Simulation summary

amorphous mixed oxide of indium, gallium and zinc in the atomic proportions 1:3:2, In atom (bonded to 5 O; 2.92 Å from the defect) at an O vacancy (charge +2; the missing O was bonded to 1 In, 1 Ga and 1 Zn; nearest metals Zn at 2.4 Å, In at 2.9 Å, Ga at 3.2 Å, Ga at 3.3 Å and Ga at 3.4 Å) by DFT (r2SCAN) (remark: not checked against measurements; a learned potential made the glass; without the cell's charged background, about 0.2 eV higher per unit of positive charge; with the core hole its sign may differ) → initial-state In 1s binding-energy shift (relative to its element's mean in the defect-free film) 0.04 eV, initial-state In 1s binding-energy shift (relative to the same atom without the defect) 0.27 eV
molecular O2 at an interstitial site in a-In-Ga-O (In:Ga atomic ratio 1:5), adjacent to a void, where the charge 0 state is a triplet O2 molecule with no metal bound to either O, Fermi energy at the conduction band edge, relative to gaseous O2 by HISS (remark: a learned potential made the glass; not checked against measurements, and a related check on crystals missed; without dispersion; one site in one model) → formation energy (charge 0) 1.16 eV
amorphous SiO2 with 4.1 OH per 100 Å² of surface, (1,3-cyclohexadiene)(p-cymene)ruthenium adsorbed on a full inhibitor layer of acetic acid (bound by AcOH + OH* → C2H3O2* + H2O; 3.4 per nm²), less one molecule per cell,, in-plane cell area 1.45 nm² by transition-state theory on ωB97M-V//r2SCAN+rVV10 (remark: not checked against measurements; one patch of a glass that a learned potential made; the slab has a lower form; with estimated vibrations) → Arrhenius activation energy of molecular desorption (250 °C) 0.92 eV, log10 of the rate constant of molecular desorption in s⁻¹ (150 °C) 8.0, log10 of the rate constant of molecular desorption in s⁻¹ (250 °C) 10.1, log10 of the rate constant of molecular desorption in s⁻¹ (350 °C) 11.5
clean Ru(0001), Br atom (bonded to Ti, and to 3 Ru of the surface; one of 2 alike) of intact adsorbed TiBr4, surface coverage 0.99 nm⁻² by r2SCAN ΔSCF on r2SCAN+rVV10 geometries (remark: its lab check passed, but had no case like this; partly dissociated, with a bond stretched by over 18%) → core-level Br 3d5/2 binding energy (from the Fermi level, calibrated to one measured line) 69.61 eV
c-indium(III) oxide, As_i migration, path: the lowest for long-range travel, charge +3 by DFT (r2SCAN) (remark: a rival form or path lies close; not checked against measurements) → migration barrier at a hydrostatic volume change of -1.5% 1.673 eV, migration barrier at a hydrostatic volume change of +1.5% 1.543 eV, migration barrier at -1% strain under uniaxial stress along [110] in the most favourable orientation 1.625 eV, migration barrier at +1% strain under uniaxial stress along [110] in the most favourable orientation 1.594 eV
amorphous InGaZnO4 (cooled at 3 K/ps), Zn atom (with a share of the trapped electrons; neighbours O at 1.92, 2.09 and 2.11 Å; nearest metal Ga at 2.44 Å; 1.77 Å from the defect) at an O vacancy (charge 0; the missing O was bonded to 1 Ga and 2 Zn; nearest metals Ga at 1.4 Å, Zn at 1.8 Å, Zn at 1.9 Å, Ga at 2.9 Å and Ga at 3.0 Å) by HSE06 ΔSCF on r2SCAN geometries (remark: not checked against measurements; a learned potential made the glass) → core-level Zn 2p binding-energy shift (relative to its element's mean in the defect-free film) 0.00 eV
β-phase Si3N4 (0001) surface functionalized with chlorine at 6.0 atoms/nm² and NH at 6.0 groups/nm², etch step (*N)2(*NH)SiCl + HF(g) + HF(g) → (*N)2(*NH)SiF + HCl(g) + HF(g) (HF replacing Cl, with a second HF as the proton's relay), A_cell = 1.50 nm² by r2SCAN+rVV10 (remark: so low a frequency is only rough) → lower bound on the transition state's imaginary frequency 160 cm-1
a 3-atom Mo cluster on bare monoclinic HfO2(-111), lowest form found, unreacted with the surface by DFT (PBEsol) (remark: the same calculation in r2SCAN+rVV10 missed its lab check; a much lower form may have been missed; rests on an intact structure that is metastable against reacting with the surface; the flat form isn't level) → binding energy per atom against isolated adatoms (positive if bound) 2.76 eV, energy to detach one atom as an isolated adatom 3.65 eV
Si(100)-(2×1):Cl with one Cl per dimer atom, etch step (*Si)2(*SiCl)Si• + CHF3(g) → (*Si)2(*SiCl)SiF + CHF2(g) (the dangling bond taking F from CHF3), A_cell = 1.18 nm² by transition-state theory on HSE06-D3(BJ)//r2SCAN+rVV10 (remark: this method missed its lab check on barriers; its electronic state is in doubt; semilocal DFT tends to lower or remove radicals' barriers) → log10 of the rate of crossing the barrier in s⁻¹ (from the gas at 1 Torr, per free site, 25 °C) -14.6, log10 of the rate of crossing the barrier in s⁻¹ (from the gas at 1 Torr, per free site, 250 °C) -7.1, log10 of the rate of crossing the barrier in s⁻¹ (from the gas at 1 Torr, per free site, 600 °C) -2.8, log10 of the rate constant of crossing the barrier in s⁻¹ (from the adsorbed state, 25 °C) -6.5, log10 of the rate constant of crossing the barrier in s⁻¹ (from the adsorbed state, 250 °C) 1.8
amorphous Al2O3 with 7.2 OH per 100 Å² of surface, reaction MoCl5 → MoCl4* + Cl* at a full inhibitor layer of iodoethane (bound by EtI + H* → C2H5* + HI; 4.5 per nm²), less one molecule per cell,, in-plane cell area 1.11 nm² by HSE06-D3(BJ)//r2SCAN+rVV10 (remark: not checked against measurements; a product has no bond to the surface, and might desorb; a surface atom is drawn up, over an unknown barrier; one patch of a glass that a learned potential made; other bonds change too; the slab has a lower form) → reaction energy (from the separated reactants to the adsorbed products) -2.23 eV
Al–O bond-breaking reaction of the Al2O3 model cluster Al(OH)2(H2O)-OAl(OH)2(H2O) with AcOH in water, 3 additional explicit water molecules, 1 M etchant, pathway in which the metal first binds the incoming group by PBE0-D3(BJ)/SMD//B3LYP-D4 (remark: this method missed its lab check; the change with temperature is unreliable; the metal has fewer neighbors than in many solids, so may react far more easily than its film; the metal may hold too few waters; ωB97M-V's barriers on metals are below measured ones; forms with a further bridge, which can be much lower, were left out) → log10 of the Eyring rate per bond in s⁻¹ (80 °C, 1 mol/L of etchant) 5.5
cyclo[CH(SiCl2)CHCHCHCH] in the adsorbed state on the silicon-terminated (10-11) facet of the hexagonal polymorph of MoSi2 by rev-vdW-DF2 (remark: some starts fell apart, so it may be short-lived) → net Bader charge on the adsorbate -1.42 e, work function change on adsorption (one adsorbate per 1.07 nm²) -0.18 eV, highest harmonic wavenumber of the adsorbate 3104 cm-1
an isolated pair of neutral Be and Pb atoms, lowest electronic state found, relative to the separate atoms by scalar-relativistic PBE0 (remark: not checked against measurements) → interaction energy (0.45 Å apart) 757.5 eV, interaction energy (0.5 Å apart) 565.1 eV, interaction energy (0.6 Å apart) 335.1 eV, interaction energy (0.7 Å apart) 203.1 eV
interstitial H in amorphous In-Ga-Zn oxide (In:Ga:Zn = 2:1:3), 162-atom sample no. 7 by hybrid DFT (HSE06) (remark: a learned potential made the glass; not checked against measurements; the RPA puts such levels lower in energy) → transition level below conduction band (+1/-1, between each charge's most stable site, counting only the hydride at -1) -0.90 eV, transition level below conduction band (+1/-1, between each charge's most stable site) -0.18 eV
CH3OH* → CH3O* + H* on Mo(110) precovered with 10.7 F/nm², slab cell with a surface area of 1.12 nm² by optB88-vdW//rev-vdW-DF2 (remark: the same calculation in rev-vdW-DF2 missed its lab check on clean surfaces' barriers; the layer rearranges into a lower form than its reference; the layer has a lower arrangement that the search missed; the barrier may be too high, as the path starts above the reactants' lowest state; counts from the reactant's rearranged layer; the top may be too high, as its layer is in a higher form than the reactant's) → activation barrier from the adsorbed reactant 0.81 eV
hexagonal LaIr3Ge2 in P6/mmm, geometry optimized at the r²SCAN level by r2SCAN+SOC + Boltzmann transport with a constant relaxation time (remark: the same calculation in r2SCAN missed its lab check on Hall coefficients for a constant mean free path; so anisotropic that a polycrystal's value can lie far from the mean) → ordinary weak-field Hall coefficient at 295 K (negative if electron-like) (field along a) 2.41 ×10⁻¹⁰ m³/C, ordinary weak-field Hall coefficient at 295 K (negative if electron-like) (field along c) -13.1 ×10⁻¹⁰ m³/C, ordinary weak-field Hall coefficient at 295 K (negative if electron-like) (averaged over directions) -2.78 ×10⁻¹⁰ m³/C
pair of neutral Sc and Au atoms in vacuum, lowest-energy state found, separate α and β spatial orbitals by scalar-relativistic r2SCAN → expectation value of S² (2.2 Å apart) 2.00
CO(ads) on Ir(111), slab cell with a surface area of 1.03 nm² by rev-vdW-DF2 → work function (13.6 per nm²) 6.37 eV, mean Bader charge per adsorbate (13.6 per nm²) -0.13 e, work function (15.5 per nm²) 6.28 eV, mean Bader charge per adsorbate (15.5 per nm²) -0.12 e
bare W(110), reaction C7H5O* + H2O → benzaldehyde + OH* at a full inhibitor layer of benzaldehyde (bound by benzaldehyde → C7H5O* + ½ H2; 2.0 per nm²), 1.48 nm² cell by optB88-vdW//r2SCAN+rVV10 (remark: r2SCAN+rVV10 missed its lab check on layers' densities and losses; includes a rearrangement of the surface) → activation barrier (from the adsorbed state) 0.39 eV
P21/c ZrO2 with 6.25% of the cations replaced by Gd, charge-balanced by O vacancies at 1.56% site concentration, epitaxial constraint: polar phase (111), biaxial strain +1%, orientation of lowest energy for this phase, 1 SQS, Zr30Gd2O63 by r2SCAN+rVV10 (remark: not checked against measurements) → shortest edge of the pseudocubic cell 4.995 Å, middle edge of the pseudocubic cell 5.125 Å, longest edge of the pseudocubic cell 5.330 Å
clean AlN(10-10) surface with an adsorbed W_5 cluster, without surface reaction by rev-vdW-DF2 (remark: the same calculation in r2SCAN+rVV10 missed its lab check; a larger cell may hold a lower, longer shape) → energy of the heaped or upright form less the flat-lying form 0.58 eV
gas-phase dissociative ionization e⁻ + SiMe(SiH3) → Si(SiH3)⁺ + CH3 + 2 e⁻ by ωB97M-V//ωB97X-D3(BJ) (remark: not checked against measurements) → thermochemical threshold energy at 0 K 10.61 eV
4H-silicon carbide, complex of a native C interstitial and an O interstitial defect (C_i–O_i), 4H polytype, charge +1, spin 1/2, about Cs symmetry, nucleus: Si with 4 C at 1.85 to 1.89 Å, 2.46 Å from the atom with the most spin, mean of 2 alike by hybrid DFT (HSE06) (remark: the isotropic part lacks core polarization) → isotropic ²⁹Si hyperfine coupling a -37.6 MHz, axial ²⁹Si hyperfine coupling b (A∥ = a + 2b) -4.14 MHz
Al3Sc in Pm-3m, interstitial Ar, most stable site, Ar takes a site of Al and pushes that atom out, Ar next to 9 Al and 4 Sc, host Al displaced off the lattice sites, Ar taken from Ar gas by RPBE on rescaled r2SCAN geometries (remark: not checked against measurements; the small cell strains the interstitial, raising its energy) → solution energy (without zero-point energy) 7.76 eV, solution energy (with zero-point energy from r2SCAN) 7.79 eV